First-principles data

[HSE06] GaN (gallium(III) nitride), Sn–vacancy complex (Sn_Ga–Va_Ga), charge -1, spin 1/2, about C1 symmetry, nucleus: Ga with 4 N at 1.92 to 1.96 Å, 1.92 Å from the atom with the most spin, the higher in isotropic coupling's size of 2 such (remark: the isotropic part lacks core polarization): ⁶⁹Ga principal hyperfine coupling constant (smallest in magnitude) = -103 MHz, middle principal value of A(⁶⁹Ga) by magnitude = -106 MHz, largest-magnitude principal value of the ⁶⁹Ga hyperfine tensor = -107 MHz